First-principles data

half-Heusler CoVGe was studied in r2SCAN meta-GGA, where its electronic permittivity equals 24.9, its ionic permittivity equals 15.1, its refractive index equals 4.99, its birefringence equals 0.000, its reflectance below the gap equals 0.444 and its electronic polarisability equals 8.67 Å³ per formula unit. nickel orthosilicate (Ni2SiO4) [#62] was studied in r2SCAN+U and HSE06, where its electronic permittivity equals 3.52, its ionic permittivity equals 3.65, its refractive index equals 1.88, its birefringence equals 0.056, its reflectance below the gap equals 0.093 and its electronic polarisability equals 7.74 Å³ per formula unit. In experiments on it, the refractive index is 1.987 (orthorhombic, at 589 nm, middle principal value).